formula; space group; functional; Debye temperature from elastic constants [K]
YScInGaN4; P2/m; LDA; 517.6